DFT results

At the PBEsol level, a neutral germanium-site vacancy (site 1 of 6) in Ge6SiC in P1, triclinic (supercell of 32 atoms) shows a largest shift of a host atom of 0.477 Å. At the PBEsol level, a neutral O interstitial in GdNiBi in F-43m (24-atom cell) shows a largest shift of a host atom of 0.481 Å. At the r²SCAN level, neutral interstitial oxygen in Ba2BiTaO6 in R-3, rhombohedral (supercell of 40 atoms) shows a largest shift of a host atom of 0.768 Å. At the r²SCAN level, neutral interstitial gold in MnAuO3 in P21/m, monoclinic (supercell of 30 atoms) (remark: not the ground state) shows a largest shift of a host atom of 1.450 Å. According to r²SCAN, a neutral O interstitial in InAl5P2Sb4 in P1 (36-atom cell) has a largest shift of a host atom of 0.410 Å. According to r²SCAN, neutral interstitial oxygen in LiAlPb2O6 in R3, rhombohedral (supercell of 40 atoms) has a largest shift of a host atom of 0.873 Å. At the r²SCAN level, the neutral oxygen interstitial in ZrPd14Sn in P4/mmm, tetragonal (supercell of 32 atoms) shows a largest shift of a host atom of 0.403 Å. According to HSE06, a neutral sulfur-site vacancy (site 3 of 3) in La3CoGaS7 in P63, hexagonal (supercell of 24 atoms) has a largest shift of a host atom of 0.511 Å.